Within r2SCAN ΔSCF on r2SCAN+rVV10 geometries, an N atom (bonded to H, C and N) of intact adsorbed benzotriazole on clean Ir(111) surface (surface coverage 0.98 nm⁻²) (remark: its lab check passed, but had no case like this) is found to have a N 1s binding energy (referenced to the Fermi level, calibrated to one measured line) of 399.56 eV.

Within HSE06 ΔSCF on r2SCAN+rVV10 geometries, an N atom (in C6H18MoN3; bonded to 2 C and Mo; one of 3 alike) of reacted Mo(NMe2)4 (split into C6H18MoN3 (on O) and C2H6N (on Si)) on dehydrated amorphous SiO2 with strained, exposed Si sites and 1.4 free OH/nm² (surface coverage 0.69 nm⁻²) (remark: its lab check passed, but had no case like this; one small patch, and a learned potential made the glass; the surface is metastable, as it has a lower form; other products may be lower) is found to have an EB(N 1s) (adsorbate-free surface E_vac = 0, calibrated to one experimental line) of 403.23 eV.

Within r2SCAN ΔSCF on r2SCAN+rVV10 geometries, an N atom (bonded to 2 C and Si, and to Hf of the surface) of intact adsorbed SiMe3(NMe2) on pristine monoclinic HfO2(-111) (surface coverage 0.76 nm⁻²) (remark: its lab check passed, but had no case like this) is found to have an EB(N 1s) (adsorbate-free surface E_vac = 0, calibrated to one experimental line) of 404.38 eV.

A surface N atom (bonded to 2 Si, and to C of the adsorbate; 0.3 Å below the adsorbate-free surface's top heavy atom; one of 2 alike) beside reacted acetylacetone (enol) (split into C5H7O2 (on N and Si) and H (on N)) on β-Si3N4 (0001) surface without adsorbates (surface coverage 0.67 nm⁻²) was studied in HSE06 ΔSCF on r2SCAN+rVV10 geometries (remark: its lab check passed, but had no case like this; the surface is metastable, as it has a lower form; other products may be lower), where its EB(N 1s) (adsorbate-free surface E_vac = 0, calibrated to one experimental line) equals 402.93 eV and its ΔEB(N 1s) relative to the substrate line equals 0.27 eV.